At the transition-state theory on PBEsol with r²SCAN+rVV10's prefactor level, a single cobalt atom on the (211) face of molybdenum (remark: the same calculation in r2SCAN+rVV10 missed its lab check on barriers; functionals disagree on its spin) shows a rate per path of hopping in the easiest direction (25 °C) of 710 s⁻¹, a rate per path of hopping in the easiest direction (100 °C) of 58000 s⁻¹, a rate per path of hopping in the easiest direction (250 °C) of 8.6e+06 s⁻¹ and a rate per path of hopping in the easiest direction (400 °C) of 1.4e+08 s⁻¹.
At the transition-state theory on r²SCAN+rVV10 level, a lone Cl ad-atom directly on GaAs(110), with no layer in between (remark: this method missed its lab check on barriers) shows a rate per path of hopping in the easiest direction (25 °C) of 60 s⁻¹, a rate per path of hopping in the easiest direction (100 °C) of 8400 s⁻¹, a rate per path of hopping in the easiest direction (250 °C) of 2.4e+06 s⁻¹ and a rate per path of hopping in the easiest direction (400 °C) of 5.4e+07 s⁻¹.
According to transition-state theory on r²SCAN+rVV10, a single Mo adatom on graphene under 3% of biaxial tension (remark: this method missed its lab check on barriers; functionals disagree on its spin; the prefactor is assumed, and may be tenfold off; only a scale, as the barrier is under 3 kT) has a rate per path of hopping in the easiest direction (25 °C) of 5.1e+12 s⁻¹, a rate per path of hopping in the easiest direction (100 °C) of 6.7e+12 s⁻¹, a rate per path of hopping in the easiest direction (250 °C) of 9.8e+12 s⁻¹ and a rate per path of hopping in the easiest direction (400 °C) of 1.3e+13 s⁻¹.
According to transition-state theory on r²SCAN+rVV10, a single W adatom on two layers of pseudomorphic Pt on Ru(0001) (remark: not checked against measurements; the adatom is metastable, as it's lower once it enters or rearranges the surface; the added element's arrangement is assumed; the prefactor is assumed, and may be tenfold off) has a rate per path of hopping in the easiest direction (25 °C) of 1.3e+10 s⁻¹, a rate per path of hopping in the easiest direction (100 °C) of 5.5e+10 s⁻¹ and a rate per path of hopping in the easiest direction (250 °C) of 3.2e+11 s⁻¹.
According to transition-state theory on r²SCAN+rVV10 with RPBE's prefactor, a single yttrium atom on the (100) face of iron (remark: this method missed its lab check on barriers) has a rate per path of hopping in the easiest direction (25 °C) of 3.4e+09 s⁻¹, a rate per path of hopping in the easiest direction (100 °C) of 1.2e+10 s⁻¹ and a rate per path of hopping in the easiest direction (250 °C) of 5.3e+10 s⁻¹.
At the transition-state theory on r²SCAN+rVV10 with rev-vdW-DF2's prefactor level, one Mg atom on the otherwise adsorbate-free, distorted (100) surface of cubic TaN (remark: this method missed its lab check on barriers; the slab's magnetism may be an artefact; a soft, vacancy-free slab, unlike the real crystal) shows a rate per path of hopping in the easiest direction (25 °C) of 1.6e+06 s⁻¹, a rate per path of hopping in the easiest direction (100 °C) of 3e+07 s⁻¹, a rate per path of hopping in the easiest direction (250 °C) of 8.8e+08 s⁻¹ and a rate per path of hopping in the easiest direction (400 °C) of 5.7e+09 s⁻¹.
At the transition-state theory on RPBE with r²SCAN+rVV10's prefactor level, the W monomer on Cu(111) with a quarter of the first-layer atoms replaced by Zr (remark: not checked against measurements; the adatom is metastable, as it's lower once it enters or rearranges the surface; the added element's arrangement is assumed; only a scale, as the barrier is under 3 kT) shows a rate per path of hopping in the easiest direction (250 °C) of 9.4e+10 s⁻¹ and a rate per path of hopping in the easiest direction (400 °C) of 1.7e+11 s⁻¹.
At the transition-state theory on r²SCAN+rVV10 level, an isolated Ru adatom on 2 ML of pseudomorphic Cu on Rh(111) (remark: not checked against measurements; the program warned about an electronic state; the slab's magnetism may be an artefact; the added element's arrangement is assumed; the prefactor is assumed, and may be tenfold off; only a scale, as the barrier is under 3 kT) shows a rate per path of hopping in the easiest direction (25 °C) of 4.1e+11 s⁻¹, a rate per path of hopping in the easiest direction (100 °C) of 8.8e+11 s⁻¹, a rate per path of hopping in the easiest direction (250 °C) of 2.3e+12 s⁻¹ and a rate per path of hopping in the easiest direction (400 °C) of 4.2e+12 s⁻¹.
At the transition-state theory on RPBE with r²SCAN+rVV10's prefactor level, an isolated Mn adatom on Ir(111) under 3% biaxial compressive strain (remark: not checked against measurements) shows a rate per path of hopping in the easiest direction (25 °C) of 8.1e+09 s⁻¹, a rate per path of hopping in the easiest direction (100 °C) of 2.5e+10 s⁻¹ and a rate per path of hopping in the easiest direction (250 °C) of 9.2e+10 s⁻¹.
According to transition-state theory on r²SCAN+rVV10, a single silicon atom on the (100) face of tungsten (remark: this method missed its lab check on barriers; the slab's magnetism may be an artefact) has a rate per path of hopping in the easiest direction (25 °C) of 1.1e-23 s⁻¹, a rate per path of hopping in the easiest direction (100 °C) of 1.9e-16 s⁻¹, a rate per path of hopping in the easiest direction (250 °C) of 3.2e-08 s⁻¹ and a rate per path of hopping in the easiest direction (400 °C) of 0.0012 s⁻¹.
According to transition-state theory on PBEsol with r²SCAN+rVV10's prefactor, a single F adatom on Pt(100) (remark: the same calculation in r2SCAN+rVV10 missed its lab check on barriers) has a rate per path of hopping in the easiest direction (25 °C) of 3.7e+09 s⁻¹, a rate per path of hopping in the easiest direction (100 °C) of 1.8e+10 s⁻¹, a rate per path of hopping in the easiest direction (250 °C) of 1.1e+11 s⁻¹ and a rate per path of hopping in the easiest direction (400 °C) of 3.1e+11 s⁻¹.
According to transition-state theory on r²SCAN+rVV10, an isolated Ni adatom on Ag(111) under 1.5% biaxial compressive strain (remark: not checked against measurements; only a scale, as the barrier is under 3 kT) has a rate per path of hopping in the easiest direction (25 °C) of 1.5e+11 s⁻¹, a rate per path of hopping in the easiest direction (100 °C) of 2.6e+11 s⁻¹, a rate per path of hopping in the easiest direction (250 °C) of 4.6e+11 s⁻¹ and a rate per path of hopping in the easiest direction (400 °C) of 6.5e+11 s⁻¹.
According to transition-state theory on PBEsol with r²SCAN+rVV10's prefactor, a single palladium atom on the (111) face of gold (remark: the same calculation in r2SCAN+rVV10 missed its lab check on barriers) has a rate per path of hopping in the easiest direction (25 °C) of 1.1e+10 s⁻¹, a rate per path of hopping in the easiest direction (100 °C) of 3.3e+10 s⁻¹ and a rate per path of hopping in the easiest direction (250 °C) of 1.1e+11 s⁻¹.
At the transition-state theory on rev-vdW-DF2 with r²SCAN+rVV10's prefactor level, a single W adatom on bare NiAl(110) (remark: the same calculation in r2SCAN+rVV10 missed its lab check on barriers) shows a rate per path of hopping in the easiest direction (25 °C) of 4.6e-05 s⁻¹, a rate per path of hopping in the easiest direction (100 °C) of 0.12 s⁻¹, a rate per path of hopping in the easiest direction (250 °C) of 930 s⁻¹ and a rate per path of hopping in the easiest direction (400 °C) of 130000 s⁻¹.
At the transition-state theory on rev-vdW-DF2 with r²SCAN+rVV10's prefactor level, an isolated Zr adatom on siloxane-terminated α-quartz SiO2(0001) (remark: the same calculation in r2SCAN+rVV10 missed its lab check on barriers) shows a rate per path of hopping in the easiest direction (25 °C) of 1.9e+09 s⁻¹, a rate per path of hopping in the easiest direction (100 °C) of 8.3e+09 s⁻¹, a rate per path of hopping in the easiest direction (250 °C) of 4.6e+10 s⁻¹ and a rate per path of hopping in the easiest direction (400 °C) of 1.2e+11 s⁻¹.
At the transition-state theory on r²SCAN+rVV10 level, the Co monomer on Ta(110) with a quarter of the first-layer atoms replaced by Sb (remark: not checked against measurements; the adatom is metastable, as it's lower once it enters or rearranges the surface; the adatom is partly embedded, or the surface buckles under it; functionals disagree on its spin; the added element's arrangement is assumed) shows a rate per path of hopping in the easiest direction (25 °C) of 0.22 s⁻¹, a rate per path of hopping in the easiest direction (100 °C) of 100 s⁻¹, a rate per path of hopping in the easiest direction (250 °C) of 120000 s⁻¹ and a rate per path of hopping in the easiest direction (400 °C) of 5.8e+06 s⁻¹.